Computed values

Sr<sub>2</sub>PdHg [Fm-3m] (spin-orbit: if heavy) was studied in Eliashberg theory (on r2SCAN's linear response, with PBEsol's spin-orbit correction), where its r2SCAN superconducting coherence length in the clean limit, including any spin-orbit correction equals 5279 nm and its electron–phonon coupling constant times mean square phonon energy (r2SCAN, including any spin–orbit correction) equals 25 meV².
Nb<sub>5</sub>Bi [Cmmm] was studied in Eliashberg theory (on r2SCAN's linear response, with PBEsol's spin-orbit correction), where its r2SCAN superconducting coherence length in the clean limit, including any spin-orbit correction equals 246 nm, its electron–phonon coupling constant times mean square phonon energy (r2SCAN, including any spin–orbit correction) equals 175 meV² and its Allen-Dynes logarithmic average frequency ω<sub>ln</sub> (r2SCAN, any SOC correction included) equals 16.0 meV.
Y<sub>4</sub>TaN<sub>5</sub> [I4] was studied in Eliashberg theory (on r2SCAN's linear response, with PBEsol's spin-orbit correction), where its r2SCAN superconducting coherence length in the clean limit, including any spin-orbit correction equals 248 nm, its electron–phonon coupling constant times mean square phonon energy (r2SCAN, including any spin–orbit correction) equals 828 meV² and its Allen-Dynes logarithmic average frequency ω<sub>ln</sub> (r2SCAN, any SOC correction included) equals 29.9 meV.
Hf<sub>4</sub>BN<sub>3</sub> [R-3m] (spin-orbit: if heavy) was studied in Eliashberg theory (on r2SCAN's linear response, with PBEsol's spin-orbit correction), where its r2SCAN superconducting coherence length in the clean limit, including any spin-orbit correction equals 80 nm, its relative spread of the superconducting gap over the Fermi surface (r2SCAN, with any SOC correction) equals 75 % and its electron–phonon coupling constant times mean square phonon energy (r2SCAN, including any spin–orbit correction) equals 973 meV².